DFT (LDA) gives Zr substituting for Hf in B₆Hf₂Sc [P3̄1m, trigonal] (sublattice concentration 1/12) (remark: doubtful: it includes the strain energy of another functional's geometry) a substitution energy E_sub of 0.09 eV.

HSEsol predicts that F₃InTl [C2/m, monoclinic] has a calculated Eg^dir of 3.595 eV.

DFT-HSE06 gives Ba substituting for Sr in O₆SrTa₃ [R3m, rhombohedral] (sublattice concentration 1/5) a substitution energy E_sub of -0.03 eV.

DFT-HSE06 gives neutral Sr on the In site (5-fold site) in Ga₄In₇Sr₃ [P1̄, triclinic] (supercell size: 28 atoms) a density of states within about 0.4 eV of the Fermi energy of 0.311 states/eV per atom.